DFT results

Within r2SCAN, an isolated Ag impurity in Zr4AlC3 (space group P63/mmc) is found to have an enthalpy of dissolution per Ag atom of 0.69 eV, an Ag dissolution enthalpy under solute-saturated conditions of 0.69 eV and an Ag-induced volume change per dopant atom of 1.2 Å³.

ScIrAl(110) surface (space group Pnma) was studied in r2SCAN, where its E_vac − EF equals 4.04 eV.

Within RPBE, Mn3ReO6(010) surface (space group Pc) is found to have a ΔE_OH* (RPBE) of -0.87 eV, a ΔE_OOH* (RPBE) of 2.58 eV and a RPBE adsorption energy difference (OH minus OOH) of -3.446 eV.

Ag8In2Ga (space group C2/m) was studied in r2SCAN, where its net magnetization equals 0.00 Bohr magnetons per atom.

Within r2SCAN+rVV10, a (110) slab of DySe2 (dysprosium diselenide) (space group P4/nmm) is found to have an E_vac − EF of 4.43 eV.

PbGe(BO3)2 (space group R-3) was studied in r2SCAN, where its atomic volume equals 11.1 Å3/atom.

V2WCr (space group Immm) was studied in r2SCAN, where its H adsorption energy (r2SCAN) equals -1.18 eV, its S adsorption energy (r2SCAN) equals -3.71 eV and its E_ads(H) − E_ads(S) (r2SCAN) equals 2.53 eV.

EuMn2B6 (space group Immm) was studied in r2SCAN, where its D_calc equals 6.44 g/cc, its formation energy ΔEcp relative to the most competing phases equals 3 meV per atom, its cohesive energy per atom equals 5.59 eV atom⁻¹ and its DOS at EF equals 0.32 per eV per atom.

MgHgTe2 (space group R3m) was studied in a fit to the RPA's screening (on r2SCAN's bands), where its screening wave vector equals 1.10 Å⁻¹.

LaPdI(0001) surface (space group P-3m1) was studied in r2SCAN+rVV10, where its surface energy per unit area equals 0.11 J/m^2.

Within r2SCAN, ordered Sc0.25In0.75N (space group Cm) is found to have a formation enthalpy of -0.54 eV atom⁻¹.

Within r2SCAN, Ti3W(PO4)6 (space group R3) is found to have a net magnetization of 0.00 Bohr magnetons per atom.

Within r2SCAN+rVV10, Ca2LaZn (space group I4/mmm) is found to have an atomic volume of 33.4 Å3/atom.

Within r2SCAN, Hf4AlSi (space group P4/mcc) is found to have a net magnetization of 0.00 Bohr magnetons per atom.

γ-magnesium silver antimonide was studied in r2SCAN, where its net magnetization equals 0.00 Bohr magnetons per atom.

Rb2ZrO(P2O7) (space group Pnma) was studied in HSE06, where its computed minimum direct band gap equals 6.63 eV.

ZrZn2Ge2 (space group Cmcm) was studied in r2SCAN, where its D_calc equals 7.36 g/cc, its formation energy ΔEcp relative to the most competing phases equals 28 meV per atom, its cohesive energy per atom equals 3.63 eV atom⁻¹ and its DOS at EF equals 0.28 per eV per atom.

Ruddlesden-Popper Sr2MnO4 was studied in r2SCAN+U, where its formation enthalpy equals -2.74 eV atom⁻¹.

Sc2TiIr5B2 (space group P4/mbm) was studied in PBEsol, where its elastic shear modulus equals 133 GPa and its Young's modulus equals 341 GPa.

YCuSi (space group P63/mmc) was studied in r2SCAN, where its net magnetization equals 0.00 Bohr magnetons per atom.

DyFe6Ge6 (space group Cmcm) was studied in r2SCAN, where its B0 equals 129 GPa.

β-GaS (space group P63/mmc) was studied in r2SCAN+D3, where its computed band gap of the free-standing monolayer equals 2.82 eV.

Within r2SCAN, BiCd2O2(AsO4) (space group Cmc21) is found to have a D_calc of 7.09 g/cc, a formation energy ΔEcp relative to the most competing phases of -25 meV per atom and a cohesive energy per atom of 3.81 eV atom⁻¹.

An isolated Cu impurity in ScHf5N5 (space group C2/m) was studied in r2SCAN, where its enthalpy of dissolution per Cu atom equals 2.49 eV, its Cu dissolution enthalpy under solute-saturated conditions equals 2.70 eV, its Cu-induced volume change per dopant atom equals -2.1 Å³ and its heat of solution at saturation minus that from the element equals 0.21 eV.

ZnAl2Se2S2 (space group C2) was studied in r2SCAN+rVV10, where its D_calc equals 3.66 g/cc, its formation energy ΔEcp relative to the most competing phases equals 18 meV per atom and its cohesive energy per atom equals 4.04 eV atom⁻¹.

Within r2SCAN+rVV10, the (110) surface of SnGeS4 (space group I-4) is found to have a valence band maximum below the vacuum level of 6.12 eV.

Within an optimally tuned hybrid with spin-orbit coupling, CdAl4O7 (space group C2/c) is found to have a computed energy gap of 6.66 eV.

GaZr3Te3 (space group P21/m) was studied in PBEsol, where its atomic volume equals 25.0 Å3/atom.

Within HSE06, VCd3Zn4Sn8Sb16 (space group P1) is found to have a computed energy gap of 0.27 eV.

CuAsSe (space group Pnma) was studied in r2SCAN, where its crystal elongation from the Wulff construction equals 1.03, its equilibrium crystal shape (ECS) flatness equals 1.063, its Wulff area ratio A_{hkl}/A_total for the dominant form equals 21 %, its weighted surface energy γ̄ (Wulff shape) equals 0.42 J/m^2, its formation energy E_f of 5 nm NPs equals -0.102 eV atom⁻¹ and its sphericity Ψ of the equilibrium particle shape equals 0.94.

The (110) surface of CdZn3Se4 (space group P-43m) was studied in HSE06, as a correction to r2SCAN+rVV10, where its ionisation energy calculated with HSE06 equals 6.27 eV and its HSE06 electron affinity of the most stable surface equals 4.12 eV.

Within r2SCAN, interstitial S in HgCdTe2 (space group P-4m2) is found to have a binding energy for single-S insertion of -0.94 eV, a change in cell volume induced by one extra sulfur atom of 20.3 Å³ and a net cell magnetic moment change ΔM for one added S atom of 0.00 Bohr magnetons.